First-principles data

| crystal | symmetry | system | method | remark | result | expt. |
|---|---|---|---|---|---|---|
| ordered GaTe0.625S0.375 | #156 | - | r2SCAN+D3(BJ) | - | cell length a 3.901 angstrom; c 32.76 angstrom | - |
| Ti2V13W12 | I4/mmm | close pair | HSE06 hybrid DFT | doubtful: it includes the strain energy of another functional's geometry | E_int of the pair (< 0 for attraction) -0.064 eV | - |
| ordered Sn0.625Ge0.375O | #25 | - | rev-vdW-DF2 | - | calculated minimum direct band gap 0.596 eV | - |
| titanium germanide (TiGe) | #63 | (001) slab, slab thickness = 5.5 Å | HSE06 hybrid DFT | - | calculated VBM–CBM gap 0.0 eV | - |
| La2PdZn intermetallic | #11 | (010) slab, slab thickness = 9.2 Å | r2SCAN+SOC | - | work function Φ 3.0 eV | - |
| SrZrAs2O8 | C2/m | - | HSE06 hybrid DFT | - | calculated max. energy gap near E_F 5.467 eV; calculated E_gap (HOMO-LUMO) 5.467 eV | - |
| In2GaTeSe2 | Cm | - | HSE06+D3 | - | cell volume per atom 31 Å^3/atom | - |
| Bi4Te4SO | #10 | - | SCAN+rVV10 | - | electron effective mass 0.06 m_0 | - |
| Ni2AuIn intermetallic | #123 | neutral In_Au center, 32-site supercell | r2SCAN meta-GGA | doubtful: the average over energy may be far from the value at the Fermi level itself, and can even change the other way | density of states N(E) averaged over approximately E_F ± 0.4 eV 0.431 states/eV per atom | - |
| potassium indium chloride (K4InCl5) | #87 | - | vdW-DF2 | doubtful: it includes the strain energy of another functional's geometry | formation energy per atom -2.2 eV atom⁻¹ | - |
| Na2Cd2AsP | P-4m2 | - | HSE06 hybrid DFT | - | calculated VBM–CBM gap 0.5 eV | - |
| ordered InP0.75As0.25 | #6 | Zn_In center (site 1 of 8), substitution level 1/16 | DFT (PBEsol) | - | calculated max. energy gap near E_F 0.324 eV; calculated E_gap (HOMO-LUMO) 0.000 eV | - |
| Sc3Ag2Ga4 | C2/m | - | DFT (PBEsol) | - | formation energy per atom -0.5 eV atom⁻¹ | - |
| SnGe3O6 | R3 | - | r2SCAN+rVV10 | - | hole effective mass (harmonic mean over directions) 0.826 m_0; median photon energy of the optical transitions 7.713 eV; alloy formation enthalpy from the R-3 parent compounds Sn2O3 and Ge2O3 65.39 meV/atom | - |
| Ba2Ga3Sn | Pmm2 | Zn substituting for Sn, 1 in 4 | r2SCAN+SOC | - | density of states N(E) averaged over approximately E_F ± 0.4 eV 0.486 states/eV per atom | - |
| nickel zinc oxide (Ni4ZnO8) | #166 | - | DFT (PBEsol) | not the ground state | density of states N(E) averaged over approximately E_F ± 0.4 eV 0.525 states/eV per atom; spin polarization P close to the Fermi level 17.66 %; maximum spin magnetic moment on a single atom 1.334 μB | - |
| NbRh intermetallic | #10 | Hf_Nb center (site 1 of 2), substitution level 1/12 | r2SCAN meta-GGA | doubtful: the cells may differ in a second way, such as a distortion that only some of them made, so their differences needn't come from the stated change | substitutional energy -0.8 eV | - |
| MnAl2 intermetallic | #70 | (010) slab, slab thickness = 9.8 Å | DFT-LDA | doubtful: it includes the strain energy of another functional's geometry | surface energy σ 2.4 J/m2 | - |
| cubic CaSiO3 perovskite | Pm-3m | Sr substituting for Ca, 12.5% Sr | HLE17 | - | calculated max. energy gap near E_F 4.190 eV; calculated E_gap (HOMO-LUMO) 4.190 eV | - |
| NiTeO4 | #74 | (110) slab, slab thickness = 6.4 Å | HSE06 hybrid DFT | not the ground state | mean nearest-neighbour distance 1.866 angstrom; film thickness t from the outermost nuclear positions 4.704 angstrom; closest atom–atom distance 1.827 angstrom | - |
| hafnium vanadium fluoride (HfVF6) | #225 | Nb_V center, substitution level 1/4 | DFT (PBEsol) | - | substitutional energy 2.1 eV | - |
| tantalum nickel arsenide (TaNi7As2) | #139 | (100) slab, slab thickness = 3.7 Å | HSE06 hybrid DFT | - | calculated VBM–CBM gap 0.0 eV | - |
| Zr2N2O | #12 | neutral V_N center (5-fold site), relative to the pure elements, supercell of 30 atoms | HSE06 hybrid DFT | doubtful: it includes the strain energy of another functional's geometry | energy of formation 3.9 eV | - |
| ordered AlP0.4Sb0.6 | #44 | (100) slab, slab thickness = 4.2 Å | sX-LDA | - | calculated minimum direct band gap 2.066 eV | - |
| SnTeS4 | #12 | free-standing 2D crystal, number of layers: 2 | HSE06+D3 | - | IP 6.2 eV | - |
| Ti6CrMn2Ir3 intermetallic | #65 | - | r2SCAN meta-GGA | - | crystallographic density D_x 10.14 g/cm^3; mean nearest-neighbour distance 2.605 angstrom; cell length a 4.276 angstrom; unit cell dimension b 12.94 angstrom; c 6.075 angstrom; Mn–neighbour distance averaged over the 8 closest atoms 2.606 angstrom | - |
| monoclinic Cu2GeS3 | Cc | - | DFT (PBEsol) | - | formation energy per atom -0.4 eV atom⁻¹ | formation enthalpy = -213.7 kJ/mol (298 K, EMF) |
| CsAuSe2S | #15 | (001) slab, slab thickness = 3.5 Å | PET-OMat-S (machine-learned potential) | - | surface energy σ 0.1 J/m2 | - |
| lithium copper rhodium oxide (Li2CuRhO4) | #10 | neutral V_Rh center, 32-site supercell | r2SCAN meta-GGA | - | net magnetic moment of the simulation cell (spin only) 5 μB; maximum spin magnetic moment on a single atom 0.814 μB | - |
| titanium monofluoride | #166 | free-standing 2D crystal, 1L | r2SCAN+D3(BJ) | - | cleavage energy E_cl 0.4 J/m2 | - |
| manganese rhodium telluride (MnRhTe) | #216 | (110) slab, slab thickness = 6.4 Å | r2SCAN+SOC | - | magnetization M 1.4 μB/atom | - |
| V11Fe intermetallic | #71 | (001) slab, slab thickness = 12.4 Å | r2SCAN+rVV10 | - | surface energy σ 3.1 J/m2 | - |